Calculations on triclinic CuHg2InTeS3 (No. 1) with DFT-HSE06 yield a calculated smallest direct gap of 0.659 eV and a hole mass (harmonic mean over directions) of 0.205 m_e.

With DFT (LDA), we obtain for trigonal In3AlAs2Sb2 (No. 156) (+1% [0001] uniaxial strain) a calculated band gap of 0.0 eV.

With PET-MAD-S 1.6 (machine-learned potential), we obtain for tetragonal CaWO4 (No. 88) (shear strain of +1.12% between the [110] and [001] directions) an energy relative to the unstrained cell of 0.165 meV/atom and a shear stress of 0.373 GPa.

Calculations on tetragonal Na2SrSiO4 (No. 121) with HISS yield an elastic constant C33 of 124.3 GPa, an elastic constant C44 of 36.74 GPa, a highest zone-centre vibration of the computed cell of 897.4 cm⁻¹, a Poisson's ratio (Hill average) of 0.334, a longitudinal speed of sound in a polycrystal of 5.816 km/s and a transverse speed of sound in a polycrystal of 2.902 km/s.

With WC, we obtain for Sc6Ga2O (Fm-3m) (on the lattice of Sc6Al2O) a density of states within about 0.2 eV of the Fermi level of 1.044 states/eV per atom.

With DFT-PBEsol, we obtain for ferroelectric LiTaO3 (No. 161) (external pressure of 15 GPa) (remark: without LO-TO splitting) a highest zone-center phonon frequency of 944 cm-1.

With r2SCAN+D3(BJ), we obtain for triclinic AuGaTe2 (No. 1) (-1% (001) biaxial strain) a volume of 29 Å³/atom.

Calculations on tetragonal Be2Cd2STe3 (No. 115) with PBEsol+D3 yield a mean electron effective mass of 0.14 m_e.

Calculations on cubic PbHg3Te4 (No. 215) with SG4 yield a formation energy of -0.1 eV/atom.

Calculations on cubic NaCaAlH6 (No. 216) with DFT-r2SCAN yield a hole mass (harmonic mean over directions) of 0.569 m_e.

With DFT-r2SCAN, we obtain for hexagonal SrP (No. 189) (remark: without LO-TO splitting) a highest zone-center phonon frequency of 426 cm-1.

Calculations on cubic MnIn (No. 221) with HISS (remark: not the ground state) yield a calculated band gap of 0.0 eV.

With WC, we obtain for CdZnSe2 (Cm) a formation energy of -0.6 eV/atom.

Calculations on tetragonal BaAg2Se2 (No. 139) with WC yield a calculated smallest direct gap of 0.658 eV.

Calculations on monoclinic Al2In2NP2As (No. 6) with TPSS (remark: doubtful: it includes the strain energy of another functional's geometry) yield an energy of mixing from Al4NP2As and In4NP2As in the Pm structure of -48.94 meV/atom.

Calculations on CaYCuSi (F-43m) with DFT-r2SCAN (remark: without LO-TO splitting) yield a highest zone-center phonon frequency of 248 cm-1.

Calculations on ZnIn2SeS3 (Cm) with r2SCAN+D3(BJ)-ATM yield a hole mass (harmonic mean over directions) of 0.459 m_e.

Calculations on AgTi4 (I4/mmm) (+4.5% shear strain between [100] and [001]) with PET-OMat-S (machine-learned potential) (remark: without LO-TO splitting) yield a highest zone-center phonon frequency of 252 cm-1.

Calculations on monoclinic Zn2Cd2Se3Te (No. 6) with DFT-r2SCAN yield a lowest optical phonon at the zone centre (negative if imaginary) of 26.34 cm⁻¹.

With DFT (LDA), we obtain for rhombohedral CdGaSbTe (No. 160) (biaxially strained by +2.25% in the (0001) plane, cell otherwise fixed) (remark: without LO-TO splitting) a highest zone-center phonon frequency of 194 cm-1.

Calculations on Al2TeS4 (C2/m) with r2SCAN+D3(BJ) yield a lowest optical phonon at the zone centre (negative if imaginary) of 51.57 cm⁻¹.

With PET-OMAD-S (machine-learned potential), we obtain for orthorhombic HfNbTi2C4 (No. 25) a lowest optical phonon at the zone centre (negative if imaginary) of 158.3 cm⁻¹.

With DFT-HSE06, we obtain for monoclinic MgBiS2Br (No. 12) a hole mass (harmonic mean over directions) of 1.490 m_e, a shear modulus (Hill average) of 23.69 GPa, a Young's modulus (Hill average) of 58.22 GPa, a Poisson's ratio (Hill average) of 0.229, a longitudinal speed of sound in a polycrystal of 3.598 km/s and a transverse speed of sound in a polycrystal of 2.134 km/s.

Calculations on trigonal Sn4TiS4Se6 (No. 156) (+1.5% (0001) biaxial strain) with HISS yield a calculated band gap of 1.4 eV.

Calculations on rhombohedral Pb4SnSTe4 (No. 160) with DFT-PBEsol yield a bulk modulus of 48 GPa.

Calculations on monoclinic ordered MgTe0.5S0.5 (No. 8) with r2SCAN+D3(BJ) yield a calculated band gap of 2.4 eV.

With DFT-PBEsol, we obtain for rhombohedral In7P2As3Sb2 (No. 160) (-0.75% [1-100] uniaxial strain) a volume of 29 Å³/atom.

Calculations on hexagonal Zr2NbC (No. 187) with SevenNet-0 (machine-learned potential) (remark: without LO-TO splitting) yield a highest zone-center phonon frequency of 551 cm-1.

With PBEsol+SOC, we obtain for cubic ZrCu2Zn (No. 225) a density of states within about 0.2 eV of the Fermi level of 0.338 states/eV per atom and a mean Fermi velocity of 5.557 10⁵ m/s.

Calculations on monoclinic BaAs2Bi (No. 12) with DFT-PBEsol yield a formation energy of -0.5 eV/atom.

With optB88-vdW, we obtain for tetragonal Mg2ZnCdIn2 (No. 115) a density of states within about 0.4 eV of the Fermi level of 0.352 states/eV per atom.

With HSEsol, we obtain for trigonal PbSiTe3 (No. 162) a calculated band gap of 0.0 eV.